First-principles data

r2SCAN gives Sc5O [No. 15] a bandwidth of hyperbolic dispersion of 0.00 eV, a C* of 1, a L* of 75.3, a CIELAB a* of -1, a b* (yellowness/blueness) of 1 and a minimum plasma energy over polarizations of 1.19 eV.

r2SCAN predicts that Ca5Zr3F22 [P21212] has a total magnetic moment per atom of 0.00 μB per atom.